With HSE06 on r²SCAN+rVV10 geometries, we obtain for centrosymmetric orthorhombic (Pbcn) HfO₂ with Al dopants on 3.12% and V dopants on 3.12% of the metal sites (unstressed, disorder represented by a single Hf₃₀AlVO₆₄ quasirandom cell) (remark: not checked against measurements) an energy relative to the polar orthorhombic Pca2_1 phase of -29.0 meV per formula unit.
With RPBE//rev-vdW-DF2, we obtain for the reaction Ir(EtCp)(cod)* → Ir(cyclo[C(CHCH3)CHCHCHCH])(cod)* + H* on Ir(211) precovered with 7.7 O per nm² (1.82 nm² cell, cod: 1,5-cyclooctadiene) an activation barrier relative to the adsorbed reactant of 1.29 eV.
With LAK ΔSCF on r²SCAN geometries, we obtain for a random atom in non-crystalline In–Ga–Zn oxide with [In]:[Ga]:[Zn] = 1:1:2 (no defects introduced) (remark: not checked against measurements; a learned potential made the glass) a 1σ spread of the Zn 2p core-level binding-energy shift over 16 sites of 0.29 eV, an avg. ΔBE(Zn 2p) (11 sites bonded to 4 O, vs. mean Zn BE of the defect-free film) of -0.12 eV and an avg. ΔBE(Zn 2p) (5 sites bonded to 5 O, vs. mean Zn BE of the defect-free film) of 0.13 eV.
Calculations on yttrium and chlorine co-doped monoclinic ZrO₂ (P21/c) with cation-site and anion-site dopant fractions of 3.12% and 1.56% respectively (unstressed, disorder represented by a single Zr₃₁YO₆₃Cl quasirandom cell) with DFT-LDA (remark: not checked against measurements) yield a mean high-frequency relative permittivity of 5.32.
Calculations on the reaction Si-H + NH3 → Si-NH2 + H2 of one molecule with one Si-H bond in Si-rich hydrogenated amorphous silicon nitride (a-SiN:H, 13 at.% H, Si₅₂N₅₆H₁₆ supercell) (at one 1.49 Å bond picked for a low product, with the attacked Si bonded to 1 H, 2 N and 1 Si, and the leaving H to 1 Si) with PBE0-D3(BJ) on r²SCAN+rVV10 geometries (remark: barely checked against measurements; the glass is a bond-switching model; probably about 0.2 eV too low, to judge by coupled cluster on molecules) yield an energy of the transition state with respect to the separated reactants (free molecule and glass) of 0.68 eV and a ΔE‡ relative to the molecule's lowest minimum beside the bond of 1.19 eV.
With GGA-PBEsol, we obtain for perovskite CaTiO3 with 2 Er for Ti and 1 O vacancy in 8 formula units (lowest arrangement found, stress-free, space group P1, pseudocubic axes a ≤ b ≤ c) (remark: not checked against measurements) a unit-cell edge length a of 3.851 Å, a length of lattice vector b of 3.862 Å, a c of 3.989 Å, a cell volume divided by the number of formula units of 59.33 Å³, a mean interoctahedral B–X–B bond angle of 147.9 deg and a maximum angular distortion of the unit cell from 90° of 0.4 deg.
Calculations on an O atom (neighbours Ga at 1.84 Å (which has 4 O), Ga at 1.90 Å (4 O), Ga at 1.93 Å (4 O); 3.87 Å from the defect) at an O vacancy (charge +2; the missing O was bonded to 2 In and 1 Ga; nearest metals Ga at 2.2 Å, In at 2.5 Å, Ga at 2.5 Å, In at 2.9 Å and In at 3.5 Å) in amorphous In-Ga oxide (In:Ga = 1:2) with r²SCAN ΔSCF (remark: not checked against measurements; a learned potential made the glass; without the cell's charged background, about 0.2 eV higher per unit of positive charge) yield an O 1s core-level shift (CLS) from the mean O binding energy in the pristine film of 0.66 eV.
With r²SCAN+rVV10 on rev-vdW-DF2 geometries, we obtain for an ordered monolayer of the phosphonic acid C10H6F17O3P (R-PO(OH)2 → RPO3H* + ½ H2, R = 1H,1H,2H,2H-perfluorodecyl) on clean θ-TaN(0001) slab terminated in Ta (remark: not checked against measurements; the uncoated surface has a lower, rebuilt form; a small difference, which magnifies errors; at one density or more, a head's P has sunk onto the metal, so it's no plain phosphonate; at one density or more, a packing that reacted further is lower, so the layer may not last; at one density or more, a proton has passed between the heads, so the equation gives their average form) a differential reaction energy per molecule from 3.36 to 3.84 molecules/nm² (negative = favorable) of -7.9 eV.